Mg5Y(10-10) (space group No. 155), 6.4 Å thick film | r²SCAN | work function 3.66 eV
Sn2GeBr6 (space group No. 162) | vdW-DF2 | calculated band gap 1.88 eV
Hf2TaS3Se3, vanadium incorporated on the Ta sublattice in a sheet, 14.3% V substitution | r²SCAN | density of states within about 0.4 eV of the Fermi level 0.392 states/eV per atom | spin polarisation near the Fermi level 2.22 % | net spin moment of the cell 2.449 μB | largest spin moment on one atom 2.232 μB
AuCu (space group No. 221) | LDA | density of states within about 0.2 eV of the Fermi level 0.304 states/eV per atom | mean Fermi velocity 10.80 10⁵ m/s
La2AgCu(010) (space group No. 31), 15.0 Å thick film | HSE12 | calculated band gap 0.00 eV
orthorhombic CaGeO3 perovskite, K incorporated on the Ca sublattice, 12.5% K substitution | r²SCAN | lattice constant a 5.286 Å | lattice constant b 7.476 Å | lattice constant c 5.287 Å | mean distance from the doped site to its 8 nearest neighbours 2.626 Å | change in volume per atom 0.874 %
Sr2PdTeO6 (space group No. 12) | optB86b-vdW (remark: doubtful: it includes the strain energy of another functional's geometry) | formation energy -1.99 eV per atom
MgAl2O4 spinel (space group Fd-3m) | r²SCAN | longitudinal speed of sound in a polycrystal 9.870 km/s | transverse speed of sound in a polycrystal 5.509 km/s | elastic Debye temperature 864.8 K; vs experimental value: longitudinal speed of sound 9730 m/s, or 9.73 km/s (spinel, polycrystal), transverse speed of sound 5540 m/s, or 5.54 km/s (spinel, polycrystal), Debye temperature 850 K (spinel, single crystal)
Ti4AlSiN2 (space group No. 187) | GGA-PBEsol | elastic constant C33 329.3 GPa | elastic constant C44 147.6 GPa | Poisson's ratio (Hill average) 0.221 | longitudinal speed of sound in a polycrystal 8.641 km/s | transverse speed of sound in a polycrystal 5.172 km/s | elastic Debye temperature 735.2 K
Sn2GeS2Se4 (space group No. 12), vanadium incorporated on the Sn sublattice, on 1 of 6 sublattice sites | vdW-DF2 (remark: doubtful: it includes the strain energy of another functional's geometry) | substitution energy -1.33 eV
Zr2Pd2InBi (space group No. 122) | HSE | calculated band gap 0.60 eV
HfZr2(10-10) (space group No. 191), 4.3 Å thick film | SevenNet-0 (machine-learned potential) | surface energy 1.45 J/m²
BaAuIn3 (space group No. 107) | r²SCAN | density of states within about 0.2 eV of the Fermi level 0.384 states/eV per atom
HfCuSiAs(100) (space group No. 129), 3.6 Å thick film | r²SCAN | density of states within about 0.2 eV of the Fermi level 0.338 states/eV per atom
ramsdellite TiO2 (space group No. 62), Cr incorporated on the Ti sublattice, on 1 of 8 sublattice sites | HLE17 | net spin moment of the cell 2 μB | largest spin moment on one atom 2.305 μB
Ti3In(100) (space group No. 59), 11.8 Å thick film | optB86b-vdW | density of states within about 0.2 eV of the Fermi level 1.259 states/eV per atom